Computed values

* hexagonal BaAs (P-6m2, hexagonal): SG4 shear modulus (Hill average) 16.53 GPa, Young's modulus (Hill average) 42.91 GPa, elastic constant C11 67.47 GPa, elastic constant C12 41.60 GPa, elastic constant C13 15.06 GPa, elastic constant C33 51.60 GPa